{"compound": "SrNaN", "space_group": "I4mm, #107", "method": "PET-OMAD-S+D3(BJ) (machine-learned potential)", "remark": "without LO-TO splitting", "highest-frequency Γ mode without LO–TO splitting [1/cm]": 349}
{"compound": "Fe6Co3Si2Ge", "space_group": "C2/m, #12", "method": "DFT (r2SCAN)", "average volume per atom [Å³ per atom]": 11.6}
{"compound": "SrZrCu2Zn2", "space_group": "P-3m1", "system": "on the lattice of SrZrPt2Zn2", "method": "DFT (r2SCAN)", "room-temperature resistivity [μΩ·cm]": 39.8}
{"compound": "CdHg4Te5", "space_group": "R3m", "method": "Stillinger-Weber (force field)", "K0 [GPa]": 42}
{"compound": "V5Ru", "space_group": "Cmmm", "method": "optPBE-vdW", "density of states within about 0.2 eV of the Fermi energy [states/eV per atom]": 1.009}
{"compound": "HfPtSi", "space_group": "F-43m, #216", "method": "TASK", "hole effective mass (harmonic mean over directions) [m_e]": 0.373}
{"compound": "PdPt2TeS4Se", "space_group": "P1", "method": "DFT (LDA)", "density of states within about 0.2 eV of the Fermi energy [states/eV per atom]": 0.286}
{"compound": "In4GaSb5", "space_group": "I-4, #82", "method": "hybrid DFT (HSE06)", "theoretical bandgap [eV]": 0.32, "observed": "Ga0.2In0.8Sb (alloy, F-43m): band gap 0.23 eV (polycrystal, 300 K, electrical and optical)"}
{"compound": "CoPSe", "space_group": "P2_13, #198", "method": "DFT (r2SCAN)", "formation energy [eV per atom]": -0.45}
{"compound": "Rb2NaAgTiSe4", "space_group": "C222", "method": "PET-MAD-S 1.6+D3(BJ) (machine-learned potential)", "remark": "doubtful: the cell and its end members may not have kept one structure", "Rb2Ag2TiSe4–Rb2Na2TiSe4 mixing energy (C222 endmembers as reference) [meV per atom]": -7.778}
{"compound": "CaMgS2O8", "space_group": "P-3m1, #164", "method": "MS-B86bl", "formation energy [eV per atom]": -1.97}
{"compound": "MnCoNiAl", "space_group": "F-43m", "method": "hybrid DFT (HSE06)", "remark": "without LO-TO splitting", "highest-frequency Γ mode without LO–TO splitting [1/cm]": 319}
{"compound": "ScAg", "space_group": "Cmcm, #63", "method": "optB88-vdW", "theoretical bandgap [eV]": 0.00}
{"compound": "In2Al2AsP3", "space_group": "P3m1, #156", "method": "GFN1-xTB (tight binding)", "average volume per atom [Å³ per atom]": 23.7}
{"compound": "Co2SbAsTe2", "space_group": "P2_1, #4", "method": "hybrid DFT (HSE06)", "minimum optical phonon frequency ω_min at the Γ point (imaginary modes negative) [1/cm]": 102.0}
{"compound": "Ta3W5", "space_group": "Cmmm, #65", "method": "DFT (r2SCAN)", "density of states within about 0.2 eV of the Fermi energy [states/eV per atom]": 0.490}